DFT results

Q: What does DFT (r2SCAN) give for the (110) surface of Zn4B6O13 (space group I-43m) (ending in half a plane of Zn over 2 O, from the bulk band edges)?
A: The E$_{vac}$ − E$_{VBM}$ is 7.1 eV.

Q: What does hybrid DFT (HSE06) give for a (10$\bar{1}$)-oriented Co1 Mn1 O8 P2 surface (space group P2$_{1}$/m) (top layer 2 O, then O, from the bulk band edges)?
A: The E$_{vac}$ − E$_{VBM}$ is 8.8 eV.

Q: What does hybrid DFT (HSE06) give for the (101) surface of HgCdSe2 (space group I-42d) (ending in half a plane of Hg over Se and Hg, from the bulk band edges)?
A: The E$_{vac}$ − E$_{VBM}$ is 6.3 eV.

Task: estimate the r2SCAN+rVV10 result for a (100)-oriented O1 Se1 Te1 surface (space group P2$_{1}$/m) (top layer Se, then O, from the bulk band edges).
Answer: E$_{vac}$ − E$_{VBM}$ 5.8 eV

Q: What does hybrid DFT (HSE06) give for a (100)-oriented O8 Sr1 Te3 surface (space group P4$_{2}$/m) (top layer a half layer of O, then Te, from the bulk band edges)?
A: The E$_{vac}$ − E$_{VBM}$ is 7.0 eV.

Task: estimate the DFT (r2SCAN) result for the (001) surface of ZnMoO4 (space group P2/c) (ending in O over O and ZnMo, from the bulk band edges).
Answer: E$_{vac}$ − E$_{VBM}$ 8.3 eV

Q: What does hybrid DFT (HSE06) give for a (001) slab of BeCdSn$_{2}$As$_{4}$ (beryllium cadmium tin arsenide) (space group I$\bar{4}$) (top layer a half layer of CdSn, then 2 As, from the bulk band edges)?
A: The E$_{vac}$ − E$_{VBM}$ is 4.4 eV.

Task: estimate the hybrid DFT (HSE06) result for the (11-1) surface of SnC2O4 (space group C2/c) (ending in SnO over O, from the bulk band edges).
Answer: E$_{vac}$ − E$_{VBM}$ 6.6 eV

Task: estimate the DFT (r2SCAN) result for a (010) slab of Sr$_{3}$CaSn$_{4}$O$_{12}$ (strontium calcium tin oxide) (space group Pm) (top layer 2 O, then 2 Sn, from the bulk band edges).
Answer: E$_{vac}$ − E$_{VBM}$ 6.4 eV

Q: What does hybrid DFT (HSE06) give for the (10-10) surface of La3AlVS7 (space group P63) (ending in S over S and La, from the bulk band edges)?
A: The E$_{vac}$ − E$_{VBM}$ is 5.5 eV.

Q: What does DFT (r2SCAN) give for a (110)-oriented γ-Ge$_{3}$N$_{4}$ surface (top layer a half layer of N, then a half layer of Ge, a half layer of N and Ge$_{2}$N$_{2}$, from the bulk band edges)?
A: The E$_{vac}$ − E$_{VBM}$ is 7.4 eV.

Q: What does DFT (r2SCAN) give for a (01$\bar{1}$2)-oriented As6 Hf4 O24 Sr1 surface (space group R$\bar{3}$) (top layer As, then O, from the bulk band edges)?
A: The E$_{vac}$ − E$_{VBM}$ is 8.1 eV.

Q: What does DFT (r2SCAN) give for a (0001) slab of Mg$_{3}$Nb$_{6}$O$_{11}$ (magnesium niobium oxide) (space group P$\bar{3}$m1) (top layer Mg, then Mg and 3 O, from the bulk band edges)?
A: The E$_{vac}$ − E$_{VBM}$ is 3.6 eV.

Task: estimate the hybrid DFT (HSE06) result for the (001) surface of BaSrCu2O4 (space group Amm2) (ending in O over Ba, from the bulk band edges).
Answer: E$_{vac}$ − E$_{VBM}$ 3.4 eV

Task: estimate the hybrid DFT (HSE06) result for a (001) slab of AgInAl$_{4}$Te$_{8}$ (silver indium aluminum telluride) (space group C2) (top layer a half layer of Te, then Al, Te, Te and InAl, from the bulk band edges).
Answer: E$_{vac}$ − E$_{VBM}$ 5.4 eV

Task: estimate the DFT (r2SCAN) result for a (101)-oriented Al1 Cu1 O6 Te1 surface (space group P4$_{2}$nm) (top layer O, then Cu, O, O and Te, from the bulk band edges).
Answer: E$_{vac}$ − E$_{VBM}$ 7.5 eV

Task: estimate the hybrid DFT (HSE06) result for the (10-1) surface of C18H12F4MnN2O6 (space group P-1) (ending in H (out of CH) over HO2F (out of CH2O2F), F (out of CNF), C and 2 C, from the bulk band edges).
Answer: E$_{vac}$ − E$_{VBM}$ 6.5 eV

Q: What does r2SCAN+rVV10 give for a (101)-oriented anti-Ruddlesden-Popper Sr$_{4}$P$_{2}$O surface (space group I4/mmm) (top layer SrO, then Sr, from the bulk band edges)?
A: The E$_{vac}$ − E$_{VBM}$ is 2.5 eV.

Q: What does hybrid DFT (HSE06) give for a (110)-oriented Ag1 Cl1 O4 Pb4 surface (space group P4/n) (top layer Pb, then O, from the bulk band edges)?
A: The E$_{vac}$ − E$_{VBM}$ is 5.2 eV.

Q: What does hybrid DFT (HSE06) give for the (11-1) surface of Sr5Ge2N6 (space group C2/c) (ending in Sr over N, from the bulk band edges)?
A: The E$_{vac}$ − E$_{VBM}$ is 2.9 eV.

Task: estimate the hybrid DFT (HSE06) result for a (110) slab of MgBeTe$_{2}$ (magnesium beryllium telluride) (space group I$\bar{4}$2d) (top layer Te, then MgBe, from the bulk band edges).
Answer: E$_{vac}$ − E$_{VBM}$ 5.9 eV

Task: estimate the DFT (r2SCAN) result for a (100)-oriented Al1 P3 Si1 surface (space group Pnma) (top layer 3 P, then Al$_{2}$Si$_{2}$, from the bulk band edges).
Answer: E$_{vac}$ − E$_{VBM}$ 5.5 eV

Task: estimate the hybrid DFT (HSE06) result for the (001) surface of CuCd2InS4 (space group I-42m) (ending in half a plane of Cd over 2 S, from the bulk band edges).
Answer: E$_{vac}$ − E$_{VBM}$ 5.4 eV

Task: estimate the hybrid DFT (HSE06) result for a (001) slab of MnTi$_{2}$O$_{4}$ (manganese titanium oxide) (space group I4$_{1}$/a) (top layer a half layer of Mn, then 2 O, from the bulk band edges).
Answer: E$_{vac}$ − E$_{VBM}$ 4.6 eV

Task: estimate the DFT (r2SCAN) result for a (311) slab of Ba$_{2}$CuF$_{6}$ (barium copper fluoride) (space group Cmce) (top layer F, then 2 F, from the bulk band edges).
Answer: E$_{vac}$ − E$_{VBM}$ 6.0 eV

Q: What does hybrid DFT (HSE06) give for the (011) surface of CuGaSeS (space group I212121) (ending in S over Ga, from the bulk band edges)?
A: The E$_{vac}$ − E$_{VBM}$ is 5.9 eV.

Task: estimate the hybrid DFT (HSE06) result for a (10$\bar{1}$0) slab of BaCa$_{2}$Se$_{3}$ (barium calcium selenide) (space group P$\bar{3}$m1) (top layer a half layer of BaSe, then CaSe, from the bulk band edges).
Answer: E$_{vac}$ − E$_{VBM}$ 4.7 eV

Task: estimate the DFT (r2SCAN) result for the (110) surface of Cu2ZnSiSeS3 (space group Cm) (ending in half a plane of Zn over Se, from the bulk band edges).
Answer: E$_{vac}$ − E$_{VBM}$ 4.9 eV

Task: estimate the DFT (r2SCAN) result for a (102)-oriented Ag1 F1 Sr1 Te1 surface (space group P4/nmm) (top layer AgF, then Te, from the bulk band edges).
Answer: E$_{vac}$ − E$_{VBM}$ 4.4 eV

Q: What does DFT (r2SCAN) give for the (110) surface of BiRuO4 (space group C2/c) (ending in O over Ru, from the bulk band edges)?
A: The E$_{vac}$ − E$_{VBM}$ is 5.8 eV.

Q: What does r2SCAN+U give for a (011)-oriented Co2 F2 O3 Te1 surface (space group Pnma) (top layer O, then Te, from the bulk band edges)?
A: The E$_{vac}$ − E$_{VBM}$ is 6.1 eV.

Task: estimate the hybrid DFT (HSE06) result for a (011) slab of NiCrO$_{4}$ (nickel chromium oxide) (space group Cmcm) (top layer 4 O, then Cr, from the bulk band edges).
Answer: E$_{vac}$ − E$_{VBM}$ 8.7 eV